NiF2 (110), reaction Ni* + 2 F* + pyridine(g) → Ni vacancy + NiF2(py)(g) (py = pyridine) at a top Ni atom (originally bonded to 5 F), lateral cell area of 1.20 nm²
functional: r2SCAN+rVV10
remark: not checked against measurements
energy change of the overall reaction per etched atom: 4.10 eV

HfF4 (-111), reaction Hf* + 4 F* + C2H6(g) → Hf vacancy + HfF3(C2H5)(g) + HF(g) at a top Hf atom (originally bonded to 6 F), lateral cell area of 1.78 nm²
functional: RPBE//r2SCAN+rVV10
remark: r2SCAN+rVV10 missed its lab check on which materials etch
energy change of the overall reaction per etched atom: 3.47 eV

NiCl2(10-14) with one added NiCl2 unit, reaction Ni* + 2 Cl* + NMe3(g) → NiCl2(NMe3)(g) at the added Ni atom (originally bonded to 4 Cl), 1.44 nm² cell
functional: ωB97M-V//r2SCAN+rVV10
remark: not checked against measurements
energy change of the overall reaction per etched atom: 0.03 eV

bulk crystalline SnF4 [I4/mmm], etch reaction SnF4(s) + 2 HCOOH(g) → SnF2(HCOO)2(g) + 2 HF(g)
functional: RPBE//r2SCAN+rVV10
remark: only r2SCAN+rVV10 has a lab check's verdict
energy change of the overall reaction per etched atom: 0.19 eV

CoCl2 (10-14) with one CoCl2 unit added, reaction Co* + 2 Cl* + 2 NMe3(g) → CoCl2(NMe3)2(g) at the added Co atom (originally bonded to 4 Cl), lateral cell area of 1.49 nm²
functional: r2SCAN+rVV10
remark: not checked against measurements
energy change of the overall reaction per etched atom: -1.35 eV

bulk crystalline BaF2 [Fm-3m], etch reaction BaF2(s) + 2 HNMe2(g) → Ba(NMe2)2(g) + 2 HF(g)
functional: r2SCAN+rVV10
energy change of the overall reaction per etched atom: 7.45 eV

ScF3(100) (5-fold-coordinated site), reaction Sc* + 3 F* + DME(g) → Sc vacancy + ScF3(DME)(g) (DME = 1,2-dimethoxyethane) at a top Sc atom (originally bonded to 5 F), lateral cell area of 1.62 nm²
functional: RPBE//r2SCAN+rVV10
remark: not checked against measurements; includes a rearrangement of the surface; the vacancy's form may be peculiar to r2SCAN+rVV10
energy change of the overall reaction per etched atom: 3.43 eV

bulk crystalline CrF3 [R-3c], etch reaction CrF3(s) + 3 Hacac(g) → Cr(acac)3(g) + 3 HF(g)
functional: rev-vdW-DF2//r2SCAN+rVV10
remark: only r2SCAN+rVV10 has a lab check's verdict
energy change of the overall reaction per etched atom: 0.81 eV

ZnF2 (101), reaction Zn* + 2 F* + 2 Sn(acac)2(g) → Zn vacancy + Zn(acac)2(g) + 2 SnF(acac)(g) at a top Zn atom (originally bonded to 5 F), lateral cell area of 1.32 nm²
functional: r2SCAN+rVV10
remark: this method missed its lab check on which materials etch
energy change of the overall reaction per etched atom: 2.16 eV

fluorinated monoclinic HfO2(-111) surface at a F coverage of 18.3 nm⁻², reaction Hf* + 4 F* + 4 CH3OH(g) → Hf vacancy + Hf(OCH3)4(g) + 4 HF(g) at a top Hf atom (originally bonded to 6 F; already out on the surface, 6.3 Å from its lattice site), for a reconstructed variant of the surface, lateral cell area 1.31 nm²
functional: ωB97M-V//r2SCAN+rVV10
remark: r2SCAN+rVV10 missed its lab check on which materials etch; the surface has many rebuilt forms, and lower ones may exist; the surface is metastable, as it has a lower form
energy change of the overall reaction per etched atom: 4.37 eV

bulk HfF4 [C2/c], etch reaction HfF4(s) + 4 iPrOH(g) → Hf(OiPr)4(g) + 4 HF(g)
functional: rev-vdW-DF2//r2SCAN+rVV10
remark: only r2SCAN+rVV10 has a lab check's verdict
energy change of the overall reaction per etched atom: 3.65 eV

bulk crystalline YF3 [Pnma], etch reaction YF3(s) + 2 CH3OH(g) → YF(OCH3)2(g) + 2 HF(g)
functional: rev-vdW-DF2//r2SCAN+rVV10
remark: only r2SCAN+rVV10 has a lab check's verdict
energy change of the overall reaction per etched atom: 5.22 eV

CdF2(111), reaction Cd* + 2 F* + 2 SiI4(g) → Cd vacancy + CdI2(g) + 2 SiFI3(g) at a top Cd atom (originally bonded to 7 F), 1.50 nm² cell
functional: r2SCAN+rVV10
remark: this method missed its lab check on which materials etch
energy change of the overall reaction per etched atom: 1.13 eV

MnCl2 (10-14), reaction Mn* + 2 Cl* + 2 HNMe2(g) → Mn vacancy + Mn(NMe2)2(g) + 2 HCl(g) at a top Mn atom (originally bonded to 5 Cl), lateral cell area of 1.58 nm²
functional: rev-vdW-DF2//r2SCAN+rVV10
remark: r2SCAN+rVV10 missed its lab check on which materials etch
energy change of the overall reaction per etched atom: 4.69 eV

bulk crystalline Fe2O3 [R-3c], etch reaction 1/2 Fe2O3(s) + 3 CH3OH(g) → Fe(OCH3)3(g) + 1.5 H2O(g)
functional: HSE06-D3(BJ)//r2SCAN+rVV10
remark: only r2SCAN+rVV10 has a lab check's verdict
energy change of the overall reaction per etched atom: 1.96 eV

fluorinated (110) surface of rutile SnO2 bearing 9.3 F atoms per nm², reaction Sn* + 4 F* + CH3CN(g) → Sn vacancy + SnF4(CH3CN)(g) at a top Sn atom (originally bonded to 5 O and 1 F), lateral cell area of 1.29 nm²
functional: rev-vdW-DF2//r2SCAN+rVV10
remark: not checked against measurements; sensitive to the slab's thickness
energy change of the overall reaction per etched atom: 3.97 eV

GaF3(01-12) at its sixfold site, reaction Ga* + 3 F* + 3 Si(CH3)3(OCH3)(g) → Ga vacancy + Ga(OCH3)3(g) + 3 SiF(CH3)3(g) at a top Ga atom (originally bonded to 6 F), 2.01 nm² cell
functional: r2SCAN+rVV10
remark: this method missed its lab check on which materials etch
energy change of the overall reaction per etched atom: 3.84 eV

MgCl2 (10-14), reaction Mg* + 2 Cl* + 2 SMe2(g) → Mg vacancy + MgCl2(SMe2)2(g) at a top Mg atom (originally bonded to 5 Cl), lateral cell area of 1.56 nm²
functional: RPBE//r2SCAN+rVV10
remark: not checked against measurements
energy change of the overall reaction per etched atom: 0.73 eV

bulk crystalline Cu2O [Pn-3m], etch reaction 1/2 Cu2O(s) + HCl(g) + TMEDA(g) → CuCl(TMEDA)(g) + 0.5 H2O(g) (TMEDA = tetramethylethylenediamine)
functional: HSE06-D3(BJ)//r2SCAN+rVV10
remark: only r2SCAN+rVV10 has a lab check's verdict
energy change of the overall reaction per etched atom: -0.47 eV

LiF(100), reaction Li* + F* + CH3COOH(g) → Li vacancy + Li(CH3COO)(g) + HF(g) at a top Li atom (originally bonded to 5 F), 1.18 nm² cell
functional: ωB97M-V//r2SCAN+rVV10
remark: r2SCAN+rVV10 missed its lab check on which materials etch
energy change of the overall reaction per etched atom: 3.69 eV

FeF3(01-12) at its fivefold site, reaction Fe* + 3 F* + 3 Sn(acac)2(g) → Fe vacancy + Fe(acac)3(g) + 3 SnF(acac)(g) at a top Fe atom (originally bonded to 5 F), 1.33 nm² cell
functional: ωB97M-V//r2SCAN+rVV10
remark: r2SCAN+rVV10 missed its lab check on which materials etch; another spin state is close in energy
energy change of the overall reaction per etched atom: 3.04 eV

bulk crystalline AlF3 [R-3c], etch reaction AlF3(s) + CH3COOH(g) → AlF2(CH3COO)(g) + HF(g)
functional: RPBE//r2SCAN+rVV10
remark: only r2SCAN+rVV10 has a lab check's verdict
energy change of the overall reaction per etched atom: 1.50 eV

adatom on Ni(111), reaction Ni* + Hhfac(g) → Ni(hfac)(g) + 0.5 H2(g) at the added Ni atom (originally bonded to 3 Ni), lateral cell area of 1.30 nm²
functional: rev-vdW-DF2//r2SCAN+rVV10
remark: not checked against measurements
energy change of the overall reaction per etched atom: 1.18 eV

adatom on Fe(110), reaction Fe* + 2 HCl(g) + 2 pyridine(g) → FeCl2(py)2(g) + H2(g) (py = pyridine) at the added Fe atom (originally bonded to 4 Fe), lateral cell area of 1.44 nm²
functional: r2SCAN+rVV10
remark: not checked against measurements
energy change of the overall reaction per etched atom: -2.64 eV